Pt8Si (I4/mmm, tetragonal) by r²SCAN → average volume of platinum atoms by Bader partitioning 15.5 Å³, average volume of silicon atoms by Bader partitioning 10.0 Å³
AgAuNb (P4/nmm, tetragonal) by r²SCAN → average volume of niobium atoms by Bader partitioning 16.4 Å³, average volume of silver atoms by Bader partitioning 16.7 Å³, average volume of gold atoms by Bader partitioning 19.4 Å³
F12K3Zn4 (Im-3m, cubic) by r²SCAN → average volume of potassium atoms by Bader partitioning 16.8 Å³, average volume of zinc atoms by Bader partitioning 8.0 Å³, average volume of fluorine atoms by Bader partitioning 13.6 Å³
C12H8CoN4O2 (P21/c, monoclinic) by r2SCAN+rVV10 → average volume of cobalt atoms by Bader partitioning 9.7 Å³, average volume of carbon atoms by Bader partitioning 9.8 Å³, average volume of oxygen atoms by Bader partitioning 14.9 Å³, average volume of nitrogen atoms by Bader partitioning 12.6 Å³, average volume of hydrogen atoms by Bader partitioning 6.5 Å³
RbPbIO6 (P6322) by r²SCAN → average volume of rubidium atoms by Bader partitioning 27.4 Å³, average volume of lead atoms by Bader partitioning 14.7 Å³, average volume of iodine atoms by Bader partitioning 8.7 Å³, average volume of oxygen atoms by Bader partitioning 16.8 Å³
HfNb2Pd5Pt4 (I4/mmm, tetragonal) by r²SCAN → average volume of hafnium atoms by Bader partitioning 11.8 Å³, average volume of niobium atoms by Bader partitioning 12.4 Å³, average volume of palladium atoms by Bader partitioning 15.8 Å³, average volume of platinum atoms by Bader partitioning 17.9 Å³
NaLi2Cl3 (I4/mmm) by r²SCAN → average volume of sodium atoms by Bader partitioning 8.2 Å³, average volume of lithium atoms by Bader partitioning 3.9 Å³, average volume of chlorine atoms by Bader partitioning 32.1 Å³
HfIrPt2 (P4/mmm, tetragonal) by r²SCAN → average volume of hafnium atoms by Bader partitioning 11.2 Å³, average volume of iridium atoms by Bader partitioning 17.4 Å³, average volume of platinum atoms by Bader partitioning 17.3 Å³
AgRuSc4 (P4/mmm, tetragonal) by r²SCAN → average volume of scandium atoms by Bader partitioning 16.3 Å³, average volume of ruthenium atoms by Bader partitioning 29.2 Å³, average volume of silver atoms by Bader partitioning 28.9 Å³
manganese(IV) oxide (R-3m, rhombohedral) by r2SCAN+U+rVV10 → average volume of manganese atoms by Bader partitioning 6.8 Å³, average volume of oxygen atoms by Bader partitioning 12.3 Å³
C9H10Cl2CuN2 (P-1, triclinic) by r2SCAN+rVV10 → average volume of nitrogen atoms by Bader partitioning 12.3 Å³, average volume of hydrogen atoms by Bader partitioning 6.2 Å³, average volume of copper atoms by Bader partitioning 13.1 Å³, average volume of carbon atoms by Bader partitioning 9.9 Å³, average volume of chlorine atoms by Bader partitioning 33.3 Å³
Ge2PtSrZn (I-4m2, tetragonal) by r²SCAN → average volume of strontium atoms by Bader partitioning 18.1 Å³, average volume of platinum atoms by Bader partitioning 24.5 Å³, average volume of zinc atoms by Bader partitioning 14.9 Å³, average volume of germanium atoms by Bader partitioning 20.6 Å³
CaIrO6Pt (P-31c, trigonal) by r²SCAN → average volume of calcium atoms by Bader partitioning 12.3 Å³, average volume of platinum atoms by Bader partitioning 12.5 Å³, average volume of iridium atoms by Bader partitioning 11.0 Å³, average volume of oxygen atoms by Bader partitioning 13.4 Å³
CuGaIrTi (F-43m, cubic) by r²SCAN → average volume of titanium atoms by Bader partitioning 9.3 Å³, average volume of iridium atoms by Bader partitioning 21.6 Å³, average volume of copper atoms by Bader partitioning 12.6 Å³, average volume of gallium atoms by Bader partitioning 12.3 Å³
AuNi6W (P4/mmm, tetragonal) by r²SCAN → average volume of tungsten atoms by Bader partitioning 13.2 Å³, average volume of nickel atoms by Bader partitioning 10.8 Å³, average volume of gold atoms by Bader partitioning 17.0 Å³
Sr2PtAu3Sn4 (P-4m2) by r²SCAN → average volume of strontium atoms by Bader partitioning 20.2 Å³, average volume of platinum atoms by Bader partitioning 27.1 Å³, average volume of gold atoms by Bader partitioning 28.4 Å³, average volume of tin atoms by Bader partitioning 23.7 Å³
Ca2InRh2 (C2/c, monoclinic) by r²SCAN → average volume of calcium atoms by Bader partitioning 14.5 Å³, average volume of rhodium atoms by Bader partitioning 28.3 Å³, average volume of indium atoms by Bader partitioning 25.6 Å³
AgI3O8 (I-4) by r²SCAN → average volume of silver atoms by Bader partitioning 20.3 Å³, average volume of iodine atoms by Bader partitioning 16.2 Å³, average volume of oxygen atoms by Bader partitioning 15.7 Å³
NiIrZn (I4mm) by r²SCAN → average volume of nickel atoms by Bader partitioning 10.9 Å³, average volume of iridium atoms by Bader partitioning 16.4 Å³, average volume of zinc atoms by Bader partitioning 11.0 Å³
Cr3Mg2MnS8 (R-3m, rhombohedral) by r²SCAN → average volume of magnesium atoms by Bader partitioning 6.4 Å³, average volume of manganese atoms by Bader partitioning 10.2 Å³, average volume of chromium atoms by Bader partitioning 9.8 Å³, average volume of sulfur atoms by Bader partitioning 26.7 Å³
Ba12InSi5 (Immm) by r²SCAN → average volume of barium atoms by Bader partitioning 36.6 Å³, average volume of indium atoms by Bader partitioning 73.1 Å³, average volume of silicon atoms by Bader partitioning 42.9 Å³
CaGaGeZn2 (Imm2, orthorhombic) by r²SCAN → average volume of calcium atoms by Bader partitioning 14.3 Å³, average volume of zinc atoms by Bader partitioning 17.8 Å³, average volume of gallium atoms by Bader partitioning 19.0 Å³, average volume of germanium atoms by Bader partitioning 25.1 Å³
K4Na2TeO6 (P21/c) by r²SCAN → average volume of potassium atoms by Bader partitioning 18.4 Å³, average volume of sodium atoms by Bader partitioning 8.5 Å³, average volume of tellurium atoms by Bader partitioning 9.0 Å³, average volume of oxygen atoms by Bader partitioning 16.7 Å³
AlSn2Ti8 (C2/m, monoclinic) by r²SCAN → average volume of titanium atoms by Bader partitioning 15.0 Å³, average volume of aluminum atoms by Bader partitioning 20.4 Å³, average volume of tin atoms by Bader partitioning 28.1 Å³